compound; case; method; remark; Ni 2p3/2 BE shift from the substrate signal [eV]
pristine NiSi(010) in the Pnma setting with b as the smallest lattice parameter; "surface Ni atom (bonded to 5 Si, and to In of the adsorbate; 0.1 Å below the adsorbate-free surface's top heavy atom) beside intact adsorbed InMe3, areal coverage of 0.89 per square nanometer"; PBEsol ΔSCF on r²SCAN+rVV10 geometries; "its lab check passed, but had no case like this; the thin slab distorts; the surface is metastable, as it has a lower form; partly dissociated, with a bond stretched by over 18%; at best metastable, as a reacted form is lower"; -0.54